{"formula": "phosphorus-doped ZnTe with a dopant concentration of 10^19 cm⁻³, grown at 1000 °C and anion share 0.1", "xc": "VASP (PBEsol with hybrid band edges)", "log10 p (cm^-3)": 18.97, "log10 of the compensating charge concentration in cm⁻³": 17.81, "log₁₀ of the solubility C_sol in cm⁻³": 19.51, "chemical-potential supersaturation [eV]": -0.246}